Simulation summary

N2S4O2 [#2]
functional: r2SCAN+rVV10
G: 7 GPa
E-modulus: 18 GPa

LiHf2N3 [Immm]
functional: DFT (r2SCAN)
G: 139.6 GPa
E-modulus: 340 GPa

LiGa2Ge2 [#122]
functional: DFT (r2SCAN)
G: 26 GPa
E-modulus: 68 GPa

ScTi2Ge2N6 [#166]
functional: DFT (PBEsol)
G: 80 GPa
E-modulus: 191 GPa

Pt4Ge3Sb2Te3 [#1]
functional: r2SCAN+rVV10
G: 73 GPa
E-modulus: 182 GPa

yttrium oxysulphide (Y2O2S) [#71]
functional: DFT (r2SCAN)
G: 36 GPa
E-modulus: 97 GPa

Tl2MgNiAl4F18 [#2]
functional: DFT (r2SCAN)
G: 48 GPa
E-modulus: 113 GPa

ZrPdSn [F-43m]
functional: DFT (r2SCAN)
G: 62 GPa
E-modulus: 160 GPa